Crystal & Symmetry & Case & Method & Remark & Calculated band gap E_g [eV] \\
\hline
Y2Mn2Ga2B & C2/m & +1% biaxial strain in the (100) plane, other dimensions held & HISS & doubtful: it relaxed to a cell whose proportions differ from the given one's by over 8% & 0.0 \\
CdHg2ZnS4 & P3m1 & - & HSE06 & - & 1.1 \\